Crystal & Space group & System & Functional & Remark & Result \\
\hline
α-cristobalite SiO2(101) surface with 4.9 single silanol groups per nm² & - & C atom (bonded to 3 H and C; one of 2 alike) of intact adsorbed GaMe2(OiPr), coverage 0.61 per nm² & HSE06 ΔSCF on r2SCAN+rVV10 geometries & not checked against measurements & core-level C 1s binding-energy shift (relative to C bonded to 3 H and C in gaseous GaMe2(OiPr), a mean over 2 such atoms) -0.09 eV \\
the reaction Ni(EtCp)2* → Ni(EtCp)* + (EtCp)* on Al/Ni-terminated NiAl(110) precovered with 21.9 Ni per nm² & - & 1.64 nm² cell & harmonic transition-state theory on rev-vdW-DF2 & this method missed its lab check on clean surfaces' barriers; the program warned about an electronic state; the path may rise further; only an estimate, as no saddle converged; may be too fast, as any rise to the separated fragments isn't counted & log10 of the forward rate constant in s⁻¹ (200 °C) 2.2; log10 of the forward rate constant in s⁻¹ (300 °C) 4.0; log10 of the forward rate constant in s⁻¹ (400 °C) 5.2; log10 of the reaction probability per collision from the gas (300 °C) 0.0 \\
zircon (ZrSiO4) & - & Fe replacing Si & HSE06 & a charge may not be stable; this method missed its lab check & highest stable charge 2 e \\
cubic BP & No. 216 & substitutional Ge on the P site at the B-core 30° Shockley partial, Burgers vector 1/6⟨112⟩, line along ⟨110⟩, glide plane (111), core structure: glide set, with its core atoms paired along the line, one defect per 12.8 Å of line & HSE06 on r2SCAN geometries & the same calculation in r2SCAN missed its lab check in Si; includes the potential of a charged line, which depends on the cell & binding energy to the dislocation (positive if they attract, charge -1) 0.16 eV \\
amorphous In-Ga oxide (In:Ga = 1:5) & - & O atom (bonded to 3 Ga; 3.99 Å from the defect) at an O vacancy holding two H (charge 0; as two H on metals; the missing O was bonded to 1 In and 2 Ga; nearest metals Ga at 2.0 Å, In at 2.0 Å, Ga at 2.4 Å, Ga at 3.0 Å and Ga at 3.2 Å) & r2SCAN & not checked against measurements; a learned potential made the glass; with the core hole its sign may differ & initial-state O 1s binding-energy shift (relative to its element's mean in the defect-free film) 0.37 eV; initial-state O 1s binding-energy shift (relative to the same atom without the defect) 0.13 eV \\
amorphous Ga-Zn oxide (Ga:Zn = 1:2) & - & Zn atom (with a share of the trapped electrons; neighbours O at 1.96, 1.99 and 2.07 Å; nearest metal Ga at 2.55 Å; 1.65 Å from the defect) at an O vacancy (charge 0; the missing O was bonded to 1 Ga and 3 Zn; nearest metals Ga at 1.4 Å, Zn at 1.6 Å, Zn at 2.2 Å, Zn at 2.3 Å and Zn at 3.2 Å) & LAK ΔSCF on r2SCAN geometries & not checked against measurements; a learned potential made the glass & core-level Zn 2p binding-energy shift (relative to its element's mean in the defect-free film) -0.48 eV \\
4H-SiC & P63mc & Mg on Si's site next to interstitial O, 4H polytype, charge -1, spin 1/2, on the quasi-cubic site of Si, about Cs symmetry, nucleus: Si with 1 O at 1.63 Å and 3 C at 1.84 to 1.85 Å, 2.63 Å from the atom with the most spin & PBEsol on HSE06 geometries & the isotropic part lacks core polarization & isotropic ²⁹Si hyperfine coupling a -61.0 MHz; axial ²⁹Si hyperfine coupling b (A∥ = a + 2b) -3.98 MHz \\
H2O2 adsorbed on bare In0.5Ga0.5As(110) & - & coverage 0.69 per nm², intact & r2SCAN+rVV10 & this method missed its lab check; the alloy is an ordered stand-in; at best metastable, as a reacted form is lower in r2SCAN+rVV10 & adsorption energy (negative if bound) -0.91 eV \\
missing O atom near the interface of an Al2O3 film on Al0.25Ga0.75N(0001) & - & 1.1 Å into the amorphous Al2O3 from interface 1, the Ga face, (0001), of Al0.25Ga0.75N against Al2O3, total charge 0, reaction: the O vacancy + H2 → 2 H on its cations & RPBE & one path at one site in one model; a doubtful saddle; no saddle lies above both ends; not checked against measurements & energy of the transition state relative to the neutral site alone and H2 in the gas 1.53 eV \\
bare buckled-dimer Ge(100)-p(2×2) surface & - & band of the rock of CH3 bonded to C (mixed with the skeletal bend at N bonded to two C and Hf; skeletal bend at Hf bonded to two Ge and three N; the 3rd highest in wavenumber of 3 such; one mode per cell) at the reacting site after the step Hf(NEtMe)4 → Hf(NEtMe)3* + NEtMe*, 1.3 nm² cell & r2SCAN+rVV10 & the product may have lower forms & harmonic wavenumber 405 cm-1; harmonic wavenumber with D in place of H 358 cm-1 \\
V_As defect in the vicinity of the interface between Al2O3 and the Ga-terminated (001) surface of GaAs & - & 1.7 Å into the GaAs from interface 1, the upper cation-terminated (001) face of GaAs against Al2O3 & r2SCAN & one site in one model; one charge is only metastable; the defect moves or rebonds away from this site; includes a wider rearrangement of the stack; the same calculation in HSE06 missed its lab check & transition level above valence band of GaAs (+3/+2) -0.79 eV; transition level above valence band of GaAs (-1/-2) 1.05 eV \\
amorphous form of In2O3 & - & In atom (bonded to 6 O; 3.74 Å from the defect) at an O vacancy (charge +2; the missing O was bonded to 3 In; nearest metals In at 2.1 Å, In at 2.2 Å, In at 2.4 Å, In at 2.8 Å and In at 3.3 Å) & r2SCAN & such values missed their lab check, which had only other elements; a learned potential made the glass; the sign means little, as η is near 1 & quadrupole coupling C_Q of ¹¹⁵In 138 MHz; field-gradient asymmetry η 0.94 \\